Calculated properties

| formula | space group | case | functional | remark | result |
|---|---|---|---|---|---|
| Ni_2/ML-WS$_2$ (ML = monolayer) | - | unreacted with the surface | DFT-PBEsol | the same calculation in r2SCAN+rVV10 missed its lab check | energy of the heaped or upright form less the flat-lying form 2.23 eV |
| isolated Ne⁰–P⁰ atom pair | - | lowest electronic state found | scalar-relativistic r²SCAN | - | highest occupied molecular orbital energy at a separation of 0.8 Å -3.66 eV; highest occupied molecular orbital energy at a separation of 0.9 Å -3.57 eV; highest occupied molecular orbital energy at a separation of 1 Å -3.58 eV; highest occupied molecular orbital energy at a separation of 1.1 Å -3.66 eV; highest occupied molecular orbital energy at a separation of 1.2 Å -3.78 eV; highest occupied molecular orbital energy at a separation of 1.3 Å -3.91 eV |
| hydroxylated monoclinic ZrO2(-111), with 4.5 bridging OH per nm² | - | bis(ethylcyclopentadienyl)ruthenium adsorbed on a full inhibitor layer of acetic acid (bound by AcOH + OH* → C2H3O2* + H2O; 4.5 per nm²), 1.33 nm² cell | transition-state theory on r²SCAN+rVV10 | not checked against measurements; with estimated vibrations | Arrhenius activation energy of molecular desorption at 250 °C 0.86 eV; log10 of the frequency factor for molecular desorption in s⁻¹ at 250 °C 18.2; log10 of the rate coefficient for molecular desorption in s⁻¹ at 150 °C 8.0; log10 of the rate coefficient for molecular desorption in s⁻¹ at 250 °C 10.0; log10 of the rate coefficient for molecular desorption in s⁻¹ at 350 °C 11.3 |
| solid Mo(C4H6F3O)4O (C4H6F3O has SMILES CC(C)([O-])C(F)(F)F) | - | molecular crystal, space group P-1, hypothetical packing copied from the W analogue | r²SCAN-D4//rev-vdW-DF2 | the same calculation in rev-vdW-DF2 missed its lab check on differences between like compounds | vibrationless sublimation energy Δ$_{sub}$E at 0 K 113.0 kJ/mol; enthalpy of sublimation at 298 K 108.7 kJ/mol; D4 dispersion correction to the static sublimation energy 73.5 kJ/mol |
| short-circuited LaNiO$_3$(001)/HfO$_2$(001)/LaNiO$_3$(001) capacitor with a polar Pca2_1 film and LaO-terminated electrodes | - | 8 cation planes thick, cubic perovskite LaNiO3 strained to fit the film, abrupt single-domain model, polarization counted from cubic fluorite, at the interface that the polarization points toward | r²SCAN+rVV10 | not checked against measurements; the electrode is strained by up to 6.6%; an electrode reconstructed | number of contacts from film Hf to electrode La, normalized by interface area 30.6 per nm²; minimum distance between Hf in the film and La in the electrode 3.60 Å; mean interfacial bond length between film Hf and electrode La 3.66 Å |
| reaction SiI2N(C(CH3)(NCH3))(CH3)* → SiIN(C(CH3)(NCH3))(CH3)* + I* on Sc/Si-terminated ScSi(010) (axes c < a < b) | - | - | RPBE//rev-vdW-DF2 | the program warned about an electronic state; the saddle is mainly another motion than the bond's breaking | intrinsic activation energy of the surface step, from the adsorbed reactant 0.06 eV |
| ZrO$_2$, tetragonal, S.G. P42/nmc, cation sites 3.12% Ge and 3.12% Ti | - | stress-free, one quasi-random Zr30GeTiO64 cell | r²SCAN+rVV10 | not checked against measurements; the cell is held, and may deform if free | mean optical dielectric constant 5.10 |
| cleavage of the RuOCl$_2$–Cl bond in gas-phase RuOCl$_3$ | - | - | CCSD(T)//ωB97X-D3(BJ) | not checked against measurements; some of this molecule's thresholds have a large triples correction; a ground state's spin is unsure; spin-contaminated | ΔE$_{diss}$(0 K) 2.22 eV |
| monolayer ZrS2 on a polar monolayer of α-In2Se3-type Ga2Se3 | - | 1×1 on 1×1 cells, the polar layer strained to fit, the polar layer's dipole away from ZrS2, which lies on its sixfold side | r²SCAN+rVV10 | not checked against measurements | E$_v$ relative to the top-surface vacuum level (maximum at k = 0.24 × ΓM from Γ) -6.177 eV; wavefunction weight on layer 1 from the bottom at the valence band edge E$_v$ 100 %; wavefunction weight on layer 2 from the bottom at the valence band edge E$_v$ 0.00 %; E$_C$(M) − E$_{vac}$,top -5.316 eV; contribution of layer 1 from the bottom to the conduction band minimum 5 %; contribution of layer 2 from the bottom to the conduction band minimum 95 % |
| gaseous SiH3(NEt2) | - | name: (diethylamino)silane | ωB97M-V//ωB97X-D3(BJ) | not checked against measurements | ionisation energy (vertical) 8.32 eV; first adiabatic ionization energy 7.85 eV |
| surface reaction CH$_3$CH$_2$C(a) → CH$_3$CHC(a) + H(a) on the Si termination of hexagonal MoSi$_2$(10$\bar{1}$1) | - | - | rev-vdW-DF2 | - | d$_{TS}$(C-H), breaking bond 1.49 Å; rigid-slab imaginary frequency at the first-order saddle point, given as a positive number 611 1/cm; q$_{Bader}$(ads) at the TS -1.61 e; zero-point vibrational energy correction to the forward reaction barrier -0.15 eV |
| TiO$_2$ with an amorphous structure | - | one He atom, at one cell's bottleneck, centred 1.77 Å from the nearest atom of the undisturbed glass, closest contact He to O 2.03 Å, at the transition state | r²SCAN+rVV10 | a learned potential made the glass; what the saddle joins is unconfirmed; the barrier is only a lower bound for its path | highest harmonic frequency of the guest (host atoms fixed) 750 1/cm; 2nd highest harmonic normal-mode frequency of the gas species with the glass network fixed 450 1/cm |
| Au3 on S-deficient monolayer MoS$_2$ (freestanding, one S vacancy per 16 top S sites) | - | lowest heaped or upright form | r²SCAN+rVV10 | - | smallest Au-Au separation within the cluster 2.54 Å; nearest-neighbour distance to surface S 2.31 Å; total Bader charge of the cluster -0.19 e; sum of the Hirshfeld spin moments of the cluster atoms 0.1 Bohr magnetons; E$_{adh}$, frozen free-cluster reference (positive = bound) 4.40 eV |
| bixbyite In$_2$O$_3$ | Ia$\bar{3}$, no. 206 | Ge incorporated on the In sublattice, S6-symmetric In site, charge +1, no free-carrier scattering, 1e20 defects/cm³ | r²SCAN + T-matrix and Boltzmann transport | this method missed its lab check on dopants that give free carriers | κ$_{lat}$ at 300 K with the defects modeled as pure mass disorder 13.2 W/(m·K) |
| ZnSe | F$\bar{4}$3m, no. 216 | Frank partial at the edge of a vacancy-type faulted loop, Burgers vector 1/3⟨111⟩, line along ⟨110⟩, fault plane (111), lowest core structure found, dipole array with cores 17 Å apart | dielectric-dependent r²SCAN hybrid on r²SCAN geometries | not checked against measurements; a split core, whose energy depends on the cell | total energy per unit length of dislocation line, E$_{core}$ + E$_{el}$ + E$_{SF}$, Se/Zn core average 0.876 eV/Å |
| dissociative attachment process e + AlH$_2$I → I + AlH$_2$⁻ in the gas phase | - | - | r²SCAN-D4//ωB97X-D3(BJ) | not checked against measurements | E$_{th}$ (thermochemical, 0 K) 2.62 eV |
| amorphous In-Ga-O with In:Ga = 1:1 | - | O atom (bonded to 2 In and 1 Ga; 2.90 Å from the defect) at an O vacancy (charge 0; the missing O was bonded to 3 Ga; nearest metals Ga at 1.5 Å, Ga at 1.7 Å, Ga at 2.5 Å, In at 3.0 Å and Ga at 3.3 Å) | LAK on r²SCAN geometries | such values missed their lab check; a learned potential made the glass | ¹⁷O quadrupolar coupling constant C_Q 5.26 MHz |
| glassy Ga$_2$O$_3$ | - | Ga atom (bonded to 5 O at 1.90 to 1.97 Å) (the lower in coupling of 2 such), defect-free, quenched sample 2 | r²SCAN with semicore states | such values missed their lab check; a learned potential made the glass | ⁷¹Ga NMR quadrupolar coupling parameter C_Q 17.7 MHz |
| gas-phase abstraction Ir(EtCp)(cod) + H → Ir(cyclo[C(CHCH3)CHCHCHCH])(cod) + H2 | - | cod: 1,5-cyclooctadiene | ωB97X-D3(BJ) | - | r(C–H) of the reacting bond in the first reactant 1.10 Å; MBO(C–H) for the reacting bond in the first reactant 0.93; q(Ir) (Hirshfeld, reactant 1) 0.19 e; Hirshfeld atomic charge of the carbon at the reaction centre in the first reactant -0.07 e |
| Al$_3$Hf | I4/mmm, no. 139 | Hf–vacancy pair on the Al sublattice, D022 structure | RPBE + transition-state theory with r²SCAN vibrations | the same calculation in r2SCAN missed its lab check on diffusion in compounds; its lowest form is Hf vacancy plus 2 × Hf on Al's site | lg D of the migrating defect in the [001] direction (c axis), D in cm² s⁻¹, 300 °C -18.0 |
| Σ31 (651)[-111] symmetric tilt grain boundary in bcc Mo | - | - | PBEsol + Landauer transport | the same calculation in r2SCAN missed its lab check | specific resistance (resistance × area) 0.605 fΩ m²; ⟨R⟩, average electron reflection probability 42.4 %; Landauer conductance per unit area 0.7006 ×10¹⁵ S/m² |
| clean Cu(100) single-crystal surface | - | ordered monolayer of the thiol C11H24OS (R-SH → RS* + ½ H2, R = 11-hydroxyundecyl), 5.26 molecules per nm², 2 per cell | r²SCAN+rVV10 on rev-vdW-DF2 geometries | not checked against measurements; without the metal adatoms that real thiolates bind | grafting energy per molecule from the vapour onto the ungrafted surface (favourable when negative) -2.66 eV |
| I_Si in the topmost plane of tetragonal WSi$_2$(112) (Si termination) | - | I relaxes off the site | r²SCAN+rVV10 on rescaled rev-vdW-DF2 geometries | the same calculation in rev-vdW-DF2 missed its lab check on pure metals | ΔE for host + HI(g) → host with I replacing one Si + ½ H$_2$(g) + Si(s) -0.77 eV; seg. energy (ref. like site at depth 4.4 Å, negative favors this site) -5.35 eV |
| amorphous In-Ga-Zn oxide (In:Ga:Zn = 1:1:2) | - | O atom (of a hydroxyl; neighbours Zn at 2.03 Å (which has 5 O), Zn at 2.07 Å (4 O), In at 2.48 Å (6 O); H at 0.970 Å; 0.97 Å from the defect) at interstitial H (charge -1; as a hydroxyl; nearest metals Zn at 2.4 Å, Zn at 2.5 Å, Zn at 2.6 Å, In at 2.8 Å and Zn at 3.1 Å) | LAK ΔSCF on r²SCAN geometries | a learned potential made the glass; it may ionize in a larger cell; metals trap two of the electrons, and in HSE06 such forms are almost never as stable as charge +1; without the cell's charged background, about 0.2 eV higher per unit of positive charge | O 1s XPS binding energy shift vs. the mean over O atoms in the defect-free film 1.25 eV |
| gas-phase reaction cyclo[C(CH2CH3)CH2CH2CH2CH2CH] → cyclo[C(CH2CH3)CH2CH2CH2CHCH] + H | - | - | a collision-limit estimate on PBE0-D3(BJ) with Lindemann falloff | not checked against measurements | decadic logarithm of the maximum rate coefficient in s⁻¹ at 300 °C in 100 Pa of N$_2$ -12.9 |
| clean (110) facet of W | - | reaction HfCp(NMe2)3 → Hf(C5H5)(NMe2)2* + NMe2* (HfCp(NMe2)3 = (cyclopentadienyl)tris(dimethylamido)hafnium) at a full inhibitor layer of ethanol (bound by EtOH → C2H5O* + ½ H2; 6.7 per nm²), less one molecule per cell,, 1.48 nm² cell, gas at 10 Pa | transition-state theory on rev-vdW-DF2//r²SCAN+rVV10 | not checked against measurements; a higher saddle may lie on the way; an unconfirmed saddle; its electronic state is in doubt; the reference layer relaxed to a lower form; with estimated vibrations | log10 of the first-order rate constant for reaction of the adsorbed species, in s⁻¹, at 250 °C -24.9 |
| gaseous BiCl | - | name: bismuth monochloride | binary-encounter-Bethe (BEB) theory on Hartree-Fock orbitals with an ωB97M-V threshold | not checked against measurements | maximum total electron-impact ionization cross section 8.52 Å²; electron energy at the ionization cross section maximum 54 eV |
| dissociation of GeS⁺ in vacuum into a neutral germanium atom and a singly charged sulfur cation | - | - | ωB97M-V//ωB97X-D3(BJ) | not checked against measurements; an atom's spin-orbit lowering may be too small | E$_{diss}$ at 0 K 6.12 eV |
| gas-phase dissociative electron attachment e⁻ + i-C3F7I → i-C3F7⁻ + I | - | parent molecule: heptafluoro-2-iodopropane | r²SCAN-D4//ωB97X-D3(BJ) | not checked against measurements | E$_{th}$ (thermochemical, 0 K) -0.37 eV |
| bare Co(0001) | - | bis(ethylcyclopentadienyl)ruthenium adsorbed on a full inhibitor layer of acetic acid (bound by AcOH → C2H3O2* + ½ H2; 6.8 per nm²), 1.47 nm² cell, gas at 10 Pa | transition-state theory on rev-vdW-DF2//r²SCAN+rVV10 | not checked against measurements; with estimated vibrations | log10(θ) at adsorption-desorption equilibrium for the intact molecule, 250 °C, reactions ignored -9.7 |
| Y-O bond breaking by acid hydrolysis (H$_3$O⁺, aqueous) in the Y(OH)F(H$_2$O)-OY(OH)$_2$(H$_2$O) cluster model of Y$_2$O$_3$ | - | 3 further explicit waters, etchant at 1 mol/L, hydrolysis | ωB97M-V/C-PCM//B3LYP-D4 | this method missed its lab check; includes the metal's uptake of water; the metal may hold too few waters; forms with a further bridge, which can be much lower, were left out | complexation free energy at 25 °C (reactant complex minus separated reactants) -138.8 kJ/mol; Gibbs free energy of activation for Y–O bond cleavage at 25 °C relative to the separated reactants -85.1 kJ/mol; G(product complex) − G(separated reactants) at 25 °C -92.7 kJ/mol |
| amorphous In-Ga-Zn-O (In:Ga:Zn = 2:1:1) | - | O atom (bonded to 3 In and 1 Zn; 2.66 Å from the defect) at interstitial H (charge -1; as H on metal; nearest metals In at 1.9 Å, In at 1.9 Å, In at 2.9 Å, Zn at 3.3 Å and Ga at 3.4 Å) | DFT (r2SCAN) | such values missed their lab check; a learned potential made the glass; usually not the lowest form at this charge; the sign means little, as η is near 1 | ¹⁷O quadrupolar coupling constant C_Q -2.60 MHz; electric field gradient asymmetry parameter 0.91 |